{"formula": "YMn7O12", "sg": "Im-3, No. 204", "xc": "PBEsol+DMFT at 600 K", "mean long-time local moment on manganese in dynamical mean-field theory [μ_B]": 3.9}